Calculated properties

Hf2LuNbO8 [I-4m2, #119] was studied in AM05, where its hole conductivity effective mass (directional harmonic mean) equals 3.871 mₑ.

CoF2H4O2 [C2/m, #12] was studied in r2SCAN+rVV10 (remark: doubtful), where its hole conductivity effective mass (directional harmonic mean) equals 6.706 mₑ.

C18H16Cl2N4O2Se2 [P-1] was studied in MGGAC, where its hole conductivity effective mass (directional harmonic mean) equals 5.124 mₑ.

Zr3PtS6Se2 [P3m1] (-1.5% biaxial strain in the (0001) plane) was studied in rev-vdW-DF2 (remark: doubtful: the gap is so narrow that the bands may be inverted), where its hole conductivity effective mass (directional harmonic mean) equals 1.782 mₑ.

Within r2SCAN meta-GGA, BaCa5O6 [C2/m, #12] (lattice parameters set to BaSr5O6 values) (remark: doubtful) is found to have a hole conductivity effective mass (directional harmonic mean) of 1.000 mₑ.

tristrontium dibismuthide [R-3c, #167] was studied in r2SCAN meta-GGA, where its hole conductivity effective mass (directional harmonic mean) equals 0.347 mₑ.

Within N12, O8SnSr6 [Fm-3m, #225] is found to have a hole conductivity effective mass (directional harmonic mean) of 1.320 mₑ, a G_VRH of 55.05 GPa, a Young's modulus (Voigt–Reuss–Hill average) of 137.5 GPa, an elastic tensor component C11 of 170.0 GPa and an elastic tensor component C12 of 51.63 GPa.

Within mBJ, Ba2GaInO5 [Cm, #8] ((001)-plane biaxial strain: +0.5%) is found to have a hole conductivity effective mass (directional harmonic mean) of 4.044 mₑ.